DFT results

A freestanding sheet of Pb2CdO2I2 (space group C2/m, monoclinic) (2-layer) was studied in rVV10, where its mean electron effective mass equals 0.40 electron masses.
Within PET-OMat-S (machine-learned potential), the (110) surface of TiHfCN (space group P4/mmm) (11.0 Å film) is found to have a surface energy of 1.3 J/m².
Within PBEsol, the (010) surface of RhNbO4 (space group P2/c, monoclinic) (11.4 Å slab) is found to have a surface energy of 1.6 J/m².
Within r2SCAN, a neutral Ge vacancy (VGe) (site 2 of 7) in SnGe7Si4 (space group Pm, monoclinic) (24-atom supercell, referenced to the pure elements) (remark: doubtful: a label or description may not fit the structure that was computed) is found to have a formation energy of 2.5 eV.
The (110) surface of InSn2Sb (space group I-42d, tetragonal) (4.6 Å slab) was studied in PBEsol, where its mean distance to the nearest neighbour equals 2.802 Å, its distance between the film's outermost nuclei equals 3.832 Å and its shortest distance between two atoms equals 2.751 Å.
The (10-10) surface of YbHg3 (space group P63/mmc) (11.2 Å film) was studied in r2SCAN, where its mean distance to the nearest neighbour equals 3.075 Å, its distance between the film's outermost nuclei equals 9.410 Å and its shortest distance between two atoms equals 3.069 Å.
Within r2SCAN+rVV10, a freestanding sheet of MoSTe (space group Imm2, orthorhombic) (layer count 1) is found to have an ionization potential of 5.4 eV.
Within r2SCAN, a neutral Rh vacancy (site 3 of 3) in Rh5PtAl6 (space group Cmmm) (36-atom cell) is found to have a mean outward shift of the defect site's first shell of neighbours of -0.035 Å and a largest shift of a host atom of 0.089 Å.
A Ge atom occupying a Nb lattice site (GeNb) in D022 NbPd3 (substitution level 1/9) was studied in PBEsol, where its substitution energy equals 0.5 eV.
Within r2SCAN+rVV10, the (110) surface of SnPtO4 (space group I4_1md, tetragonal) (9.3 Å slab) is found to have a surface energy of 2.0 J/m².
A Br atom occupying a Se lattice site (BrSe) in HfPtS2Se2 (space group P-3m1, trigonal) (substitution level 1/8) was studied in MS0 (remark: doubtful), where its net spin moment of the cell equals 0.998 μB.
Within HSE06, BaTlSb (space group P6_3mc, hexagonal) (remark: doubtful: it includes the strain energy of another functional's geometry) is found to have a formation energy of -0.8 eV per atom.
Neutral interstitial C (C_i) in Sc2ZrGa9 (space group P4/mmm, tetragonal) (simulation box of 48 atoms) was studied in r2SCAN+SOC, where its density of states within about 0.4 eV of the Fermi level equals 0.335 states/eV per atom.
Within LDA, a Cd atom occupying an Au lattice site (CdAu) (10-fold site) in Au2Cu2Sn (space group I4mm, tetragonal) (substitution level 1/10) is found to have a density of states within about 0.4 eV of the Fermi level of 0.295 states/eV per atom.
Within r2SCAN+D3(BJ)-ATM, Na2IrF6 (space group P-31m) is found to have a largest spin moment on one atom of 0.604 μB.
Within PBEsol+D3, a Ga atom occupying a Ge lattice site (GaGe) (6-fold site) in Al6Ge5 (space group R-3c, rhombohedral) (substitution level 1/30) (remark: doubtful: it includes the strain energy of another functional's geometry) is found to have a substitution energy of 0.3 eV.
Within PBEsol+DMFT, LuCuCoAs2 (space group F222) is found to have a largest lasting moment of a d shell in the paramagnet of 0.200 μB, a largest instantaneous moment of a d shell of 1.369 μB and a mass enhancement of the quasiparticles of 1.250.
A (100)-cut slab of Zr3Ta2C5 (approx. thickness: 14 Å, orientation: {211} (parent cubic basis), substitution: Mo for outermost Ta) was studied in r2SCAN, where its work function equals 4.7 eV.
Within WC, the (11-20) surface of ordered Rb0.5K0.5AgTe (space group P-3m1, trigonal) (11.8 Å slab) is found to have an electron affinity of 2.8 eV.
Within WC, a neutral Mg vacancy (VMg) in magnesium orthogermanate (space group Pbam, orthorhombic) (simulation box of 28 atoms) is found to have a net spin moment of the cell of 2 μB and a largest spin moment on one atom of 0.589 μB.
Within r2SCAN, MnPdNi6 (space group P-6m2, hexagonal) is found to have a density of states within about 0.4 eV of the Fermi level of 0.973 states/eV per atom, a spin polarisation near the Fermi level of -68.43 % and a largest spin moment on one atom of 3.747 μB.
VW3Cr4 (space group P4/mmm) was studied in HSEsol, where its density of states within about 0.2 eV of the Fermi level equals 0.470 states/eV per atom.
Within MACE-MPA-0 (machine-learned potential), Nb substituting for Ta in TiTaGe (space group I4/mmm) (1 in 10) is found to have a substitution energy of -0.3 eV.
Within r2SCAN, FeRu3Al12 (space group Amm2) is found to have a volume of 17 Å³ per atom.